fluorinated wurtzite ZnO(10-10), with 11.9 F per nm², reaction Zn* + 2 F* + H2(g) → Zn vacancy + ZnHF(g) + HF(g) at a top Zn atom (originally bonded to 4 F and 1 O), 1.34 nm² cell by rev-vdW-DF2//r2SCAN+rVV10 (remark: r2SCAN+rVV10 missed its lab check on which materials etch; the surface is metastable, as it has a lower form) -> overall energy of reaction per atom etched 2.43 eV
CH3C(CH3)(O)NC(CH3)N* → CH3C(CH3)O* + CH3C(N)N* on Cu(111) by RPBE//rev-vdW-DF2 (remark: not checked against measurements) -> ΔE_rxn (species adsorbed separately) 0.59 eV
decomposition of surface-bound Mo(C6H6)2 to surface-bound Mo(C6H6) and C6H6 on silicon-terminated tetragonal MoSi2(112) by harmonic transition-state theory on RPBE//rev-vdW-DF2 (remark: the path may rise further; only an estimate, as no saddle converged; the reactant is unbound in this method, so this means little) -> log10 of the forward rate constant in s⁻¹ at 200 °C -7.5, log10 of the forward rate constant in s⁻¹ at 300 °C -3.9, log10 of the forward rate constant in s⁻¹ at 400 °C -1.4
YZn5 (space group P6/mmm), r2SCAN structure by DFT (r2SCAN) -> average Fermi velocity 8.22 ×10⁵ m/s
β-Si3N4(0001) with 6.0 OH/nm² and 6.0 NH/nm², reaction O-H* + Ru(EtCp)2 → O-Ru(EtCp)* + EtCpH (Ru(EtCp)2 = bis(ethylcyclopentadienyl)ruthenium) at a full inhibitor layer of (dimethylamino)trimethylsilane (bound by SiMe3(NMe2) + H* → SiC3H9* + C2H7N; 2.0 per nm²), lateral cell area 1.50 nm², under 10 Pa of gas by transition-state theory on rev-vdW-DF2//r2SCAN+rVV10 (remark: not checked against measurements; an unconfirmed saddle; the slab has a lower form; with estimated vibrations) -> log10 of net reaction events per site per second at 150 °C, disregarding competing reactions -36.4, log10 of net reaction events per site per second at 250 °C, disregarding competing reactions -29.7, log10 of net reaction events per site per second at 350 °C, disregarding competing reactions -25.1
4H-SiC (space group P63mc), C on Si's site next to O on C's site, 4H polytype, charge +2, Cs symmetry, atom: the defect's C, with 3 C as neighbours by DFT (r2SCAN) -> largest eigenvalue of the on-site force-constant matrix (all other atoms held fixed) 31.1 eV/Å², second-largest eigenvalue of the single-atom Hessian (all other atoms frozen) 30.7 eV/Å², lowest eigenvalue of the single-atom Hessian (all other atoms frozen) 21.7 eV/Å²
α-quartz SiO2 (space group P3221), interstitial O next to interstitial O, charge -1, spin 1/2, about C1 symmetry, nucleus: Si with 5 O at 1.63 to 2.03 Å, 2.03 Å from the atom with the most spin by r2SCAN on HSE06 geometries (remark: the isotropic part lacks core polarization) -> isotropic part of the ²⁹Si hyperfine tensor 5.52 MHz, anisotropic part b of the silicon-29 hyperfine interaction (where A∥ = a + 2b) -0.75 MHz
pair of neutral N and Cu atoms in vacuum, lowest electronic state found, relative to the separated-atom limit by scalar-relativistic LDA (remark: not checked against measurements) -> interaction energy ΔE_int at 1.5 Å -2.620 eV
amorphous InGaZnO_x (In/Ga/Zn molar ratio 1/3/2), O atom (bonded to 1 In, 1 Ga and 2 Zn; 3.46 Å from the defect) at interstitial H (charge -1; as a hydroxyl; nearest metals Zn at 2.5 Å, In at 2.7 Å, Ga at 2.8 Å, In at 2.8 Å and In at 3.0 Å) by LAK on r2SCAN geometries (remark: such values missed their lab check; a learned potential made the glass; metals trap two of the electrons, and in HSE06 such forms are almost never as stable as charge +1; includes a lasting rearrangement of the glass) -> ¹⁷O NMR quadrupolar coupling parameter C_Q 1.65 MHz
oxygen ingress at the Co/Si-terminated (100) face of CoSi, oxygen at 1.3 atoms per nm², moving from its lowest energy minimum at depths up to 2.15 Å to its lowest at depths of 2.15 to 4.3 Å by rev-vdW-DF2 (remark: not checked against measurements; a lower route may have been missed) -> effective barrier for the overall process, ZPE not included 1.44 eV, zero-point energy correction to the barrier -0.03 eV, prefactor of the rate constant at 300 °C 9.8e+12 s⁻¹
InGaZnO4 in the amorphous state, In atom (bonded to 6 O; 3.38 Å from the defect) at an O vacancy holding one H (charge +1; as H on metal; the missing O was bonded to 1 In, 1 Ga and 1 Zn; nearest metals In at 1.9 Å, Ga at 2.3 Å, Zn at 2.4 Å, In at 2.8 Å and In at 3.4 Å) by LAK on r2SCAN geometries (remark: such values missed their lab check, which had only other elements; a learned potential made the glass) -> ¹¹⁵In nuclear quadrupole coupling constant (C_Q) -206 MHz
gas-phase ligand exchange Ir(MeCp)(chd) + AlH3 → IrH(chd) + AlH2(MeCp), chd: 1,3-cyclohexadiene by ωB97M-V//ωB97X-D3(BJ) (remark: not checked against measurements) -> 298 K reaction enthalpy 162.1 kJ/mol, reaction Gibbs energy ΔrG at 100 °C and 1 bar 141.8 kJ/mol, reaction Gibbs energy ΔrG at 200 °C and 1 bar 136.1 kJ/mol, reaction Gibbs energy ΔrG at 300 °C and 1 bar 130.3 kJ/mol, reaction Gibbs energy ΔrG at 400 °C and 1 bar 124.5 kJ/mol
clean monoclinic HfO2(-111) surface, one impact of a neutral 50 eV Ne atom, incident along the normal, aimed at a point 0.1 Å from the highest Hf atom, on a line that passes 1.69 Å from O at the top and 0.10 Å from Hf 0.9 Å below the top, slab at 0 K by r2SCAN molecular dynamics (remark: not checked against measurements; the pseudopotentials make the closest collision's repulsion too high; one trajectory, not a mean) -> number of the slab's bonds left broken (between the atoms that remain, after relaxing) 0.00
hydroxylated monoclinic ZrO2(-111) (4.5 bridging OH per nm²) with adsorbed Cl2, coverage 0.75 × 10¹⁴ cm⁻², molecular state by ωB97M-V//r2SCAN+rVV10 (remark: not checked against measurements; at best metastable, as a reacted form is lower in r2SCAN+rVV10; a bond of the surface opens) -> adsorption energy, defined as E(adsorbate/surface) − E(surface) − E(free adsorbate) -0.47 eV
gas-phase dissociation Co(OMe)2⁺ → Co(OMe)⁺ + OCH3 by ωB97M-V//ωB97X-D3(BJ) (remark: not checked against measurements) -> ΔE of dissociation at 0 K 2.77 eV
silicon, Mo(Si) defect, charge -1, spin 1/2, about D2d symmetry, nucleus: Si with 4 Si at 2.36 Å, 6.67 Å from the atom with the most spin, mean of 8 alike by DD-PBE0 on HSE06 geometries (remark: the isotropic part lacks core polarization) -> isotropic part of the ²⁹Si hyperfine tensor 1.93 MHz, anisotropic part b of the silicon-29 hyperfine interaction (where A∥ = a + 2b) 0.04 MHz
(111) face of bare gold, ordered monolayer of the phosphonic acid C18H39O3P (R-PO(OH)2 → RPO3H* + ½ H2, R = octadecyl), Γ = 3.43 molecules nm⁻², 1/cell by rev-vdW-DF2 (remark: without the herringbone reconstruction) -> total number of gauche linkages in the tails 0 per cell, ⟨N_bonds⟩ (molecule–surface) 2 per molecule, avg. bond length, adsorbate O to substrate Au 2.29 Å
Hf0.5Zr0.5O2/SiO2 on Si(001), Hf atom (bonded to 6 O at 2.00 to 2.13 Å; 3.8 Å into the amorphous Hf0.5Zr0.5O2 from the SiO2/Hf0.5Zr0.5O2 interface nearest the channel's lower face) in a stack by PBEsol ΔSCF on HSE06 geometries (remark: atoms' shifts narrowly missed their lab check; one small model of the interface; a final state kept from drawing electrons into an empty level; the frozen core made Hf's shifts 21% too large in test molecules) -> core-level shift (CLS) of Hf 4f from its mean binding energy at interior sites of the amorphous Hf0.5Zr0.5O2 -0.31 eV, initial-state shift ΔEB of the Hf 4f level relative to its mean in the interior of the amorphous Hf0.5Zr0.5O2 -0.36 eV, final-state term of ΔEB(Hf 4f) relative to the mean line inside the a-Hf0.5Zr0.5O2 0.05 eV
(2×2)-O/Ru(0001) (0.25 ML, hcp hollow), Si atom (bonded to 4 C) of intact adsorbed SiMe4, 0.99 nm⁻² coverage by r2SCAN ΔSCF on r2SCAN+rVV10 geometries (remark: not checked against measurements) -> initial-state part of the Si 2p3/2 shift (relative to Si bonded to 4 C in gaseous SiMe4, after adding the adsorbate-free surface's work function) 1.01 eV
SiH2F2 on Si-terminated NiSi2(111) by RPBE//rev-vdW-DF2 (remark: the same calculation in rev-vdW-DF2 missed its lab check) -> energy of adsorption (negative = exothermic) 0.09 eV, E_f [HF(g)/SiH4(g)/H2(g) reference] -2.13 eV
NiCaGe2 (space group Cmcm, #63), crystal structure from r2SCAN, cell edges c, a, b in order of increasing length by PBEsol + Boltzmann transport with a constant mean free path (remark: the same calculation in r2SCAN missed its lab check; a component's sign depends on the scattering that is assumed) -> weak-field ordinary Hall coefficient at 295 K with the magnetic field along the a axis 2.48 ×10⁻¹⁰ m³/C, ordinary low-field Hall coefficient RH for B ∥ b at 295 K (negative for electrons) -0.584 ×10⁻¹⁰ m³/C, ordinary weak-field Hall coefficient at 295 K with the field along the c axis (negative for electron-like carriers) 2.28 ×10⁻¹⁰ m³/C, orientationally averaged weak-field ordinary Hall coefficient at 295 K 1.39 ×10⁻¹⁰ m³/C
titanium-doped HfO2 in the polar Pca2_1 phase, Ti on 6.25% of cation sites, (001) thin film under +2% biaxial strain, one quasirandom Hf30Ti2O64 supercell by HSE06 on r2SCAN+rVV10 geometries (remark: not checked against measurements) -> calculated VBM–CBM gap (counting any defect levels) 4.71 eV
amorphous InGaZnO_x (In/Ga/Zn molar ratio 5/1/6), Zn atom (bonded to 5 O; to 4 O without the defect; 3.39 Å from the defect) at interstitial H (charge +1; as a hydroxyl; nearest metals Zn at 2.5 Å, In at 2.6 Å, In at 2.7 Å, In at 3.1 Å and Ga at 3.2 Å) by LAK on r2SCAN geometries (remark: such values missed their lab check; a learned potential made the glass) -> zinc-67 quadrupolar coupling C_Q 13.7 MHz
single Hf adatom on the Si-terminated (021) surface of C49-HfSi2, ideal truncation of the bulk crystal by RPBE + transition-state theory with r2SCAN vibrations (remark: the same calculation in r2SCAN missed its lab check on pure metals' adatoms; a lower path may exist; another, rearranged cut of this plane is lower; this ideal face wouldn't be stable in equilibrium) -> log10 of the in-plane defect diffusivity perpendicular to [100] in cm²/s at 300 °C -17.5, log₁₀ δD (surface mass transport, cm³/s, 100 °C, across [100], stoichiometric) -58.8, log₁₀ δD (surface mass transport, cm³/s, 300 °C, across [100], stoichiometric) -41.5, log₁₀ δD (surface mass transport, cm³/s, 400 °C, across [100], stoichiometric) -36.7